Cu<sub>2</sub>As [P4/nmm], (100) slab, 3.8 Å thick layer by PBEsol -> theoretical band gap 0.00 eV